DFT results

crystal  system  method  remark  result
reaction Ni(EtCp)2* → Ni(cyclo[C(CHCH3)CHCHCHCH])(EtCp)* + H* on Ni/Si-terminated NiSi(111) precovered with 1.3 (EtCp) per nm²  surface cell area 1.54 nm²  optB88-vdW//rev-vdW-DF2  the same calculation in rev-vdW-DF2 missed its lab check on clean surfaces' barriers; any barrier to entering the layer is left out  transition-state energy referenced to the vapour-phase reactant -1.42 eV
a (001) superlattice of perovskite SrTiO3 and LaScO3  1 and 1 cation planes in turn, stress-free, space group Pc, pseudocubic axes a ≤ b  PBEsol on r2SCAN+rVV10 geometries  not checked against measurements  mean Born dynamical charge of oxygen in the a direction -2.83 e; average O Born charge Z* parallel to b -2.83 e; mean Z*cc(O) -2.84 e
the reaction Rh(acac)(CO)2* → Rh(acac)(CO)* + CO* on Rh(211) precovered with 11.2 B per nm²  1.78 nm² cell, acac: acetylacetonate  harmonic transition-state theory on rev-vdW-DF2  this method missed its lab check on clean surfaces' barriers; the surface itself rearranges; may be too fast, as any rise to the separated fragments isn't counted  log10 of the forward rate constant in s⁻¹ at 200 °C 11.3; log10 of the forward rate constant in s⁻¹ at 300 °C 11.7; log10 of the forward rate constant in s⁻¹ at 400 °C 11.9; log10 of the reaction probability per incident gas molecule at 300 °C 0.0
ZrO2:Zn,Mo (3.12 and 3.12 cat%, respectively) in the monoclinic P21/c phase  unstressed, disorder represented by a single Zr30ZnMoO64 quasirandom cell  DFT-LDA  not checked against measurements  energy relative to the polar o-phase (Pca2_1) -36.2 meV per formula unit
amorphous gallium zinc oxide with an atomic Ga:Zn ratio of 1:2  O atom (bonded to 4 Zn; 3.94 Å from the defect) at an O vacancy holding one H (charge +1; as H on metal; the missing O was bonded to 1 Ga and 3 Zn; nearest metals Ga at 1.8 Å, Zn at 2.3 Å, Zn at 2.4 Å, Zn at 2.5 Å and Zn at 3.6 Å)  DFT (r2SCAN)  such values missed their lab check; a learned potential made the glass  ¹⁷O quadrupole coupling constant (C_Q) -1.78 MHz; EFG tensor asymmetry 0.32
AlI2* → AlI* + I* step on the (101) face of Al/Cu-terminated θ-CuAl2  -  harmonic transition-state theory on RPBE//rev-vdW-DF2  -  log10 of the forward rate constant in s⁻¹ at 200 °C 9.4; log10 of the forward rate constant in s⁻¹ at 300 °C 9.9; log10 of the forward rate constant in s⁻¹ at 400 °C 10.3; lg(k_rev/s⁻¹) at 300 °C, site-normalised, unit coverages 7.1
cubic Y2O3  Ca_Y-Si_Y, q = 0, point group C1  HSE06 at r2SCAN's lattice  -  mean separation of the defect's silicon atom from 4 neighbouring oxygen atoms 1.683 Å
Hf substituting for one Si atom at a depth of 4.5 Å in Mo/Si-terminated tetragonal MoSi2(110)  -  r2SCAN+rVV10 on rescaled rev-vdW-DF2 geometries  the same calculation in rev-vdW-DF2 missed its lab check on pure metals  substitution energy of Hf for Si relative to bulk Hf and bulk Si 1.62 eV